First-principles data

With r2SCAN+rVV10 + harmonic transition-state theory on rescaled r2SCAN geometries and vibrations, we obtain for S diffusing interstitially in Ni₂Al₃ [P3̄m1] (S on the Ni site with that atom kicked out in the ground state, along the fastest diffusion direction, in the (001) plane) (remark: not checked against measurements; the lowest interstitial has a host atom off its site, which may take a high barrier to reach; in the undisturbed crystal it would dissolve less, bind to vacancies more strongly and perhaps move faster; one saddle of the network is mostly a move of host atoms, with an assumed prefactor; reaching this path from the most stable site may cost more) a log10 diffusivity (m²/s, T = 100 °C) of -17.0, a log10 diffusivity (m²/s, T = 400 °C) of -12.4, a log10 diffusivity (m²/s, T = 800 °C) of -10.4, a diffusion Ea (local Arrhenius slope, 400 °C) of 0.75 eV and a log10 D0 (D0 in m²/s, T = 400 °C) of -6.8.
Calculations on an F atom (bonded to Mo; accepting an H bond from O) of intact adsorbed MoF6 on hydroxylated monoclinic (1̄11) HfO₂ with surface densities of 2.3 × 10¹⁴ cm⁻² terminal OH, 2.3 × 10¹⁴ cm⁻² bridging OH and 2.3 × 10¹⁴ cm⁻² H₂O (at a coverage of 0.76/nm²) with r2SCAN on r2SCAN+rVV10 geometries (remark: a bond of the surface opens) yield a ground-state q_Bader(F) of -0.55 e.